First-principles data

Within r2SCAN meta-GGA, the recoil ejection of Ru from the surface of initially adsorbate-free Ru(0001) slab with O added at an areal density of 7.9 nm⁻² (outward kick perpendicular to the surface on the Ru atom (9 Ru-Ru plus 2 Ru-O surface bonds, 1.16 Å below the top atom), 0.76 nm² supercell at 0 K) is found to have a mean d_Ru-Ru to the surface prior to the kick of 2.69 angstrom, a mean d_Ru-O to the surface prior to the kick of 2.00 angstrom, a Bader partial charge on the recoil ruthenium atom before it is kicked of 0.47 e, a mean Bader charge on the bonded O neighbors before the kick of -0.79 e and a mean Bader charge on the bonded Ru neighbors before the kick of 0.23 e.